Simulation summary

According to RPBE//rev-vdW-DF2, the reaction Ru(CH2CHCH2)2(cod)* → Ru(cyclo[CCH2CH2CHCHCH2CH2CH])(CH2CHCH2)2* + H* on Ru(0001) precovered with 7.5 O per nm² (1.59 nm² cell, cod: 1,5-cyclooctadiene) (remark: the barrier may be too high, as the path starts above the reactants' lowest state; any barrier to entering the layer is left out) has a transition-state energy relative to the gas-phase reactant of 2.26 eV.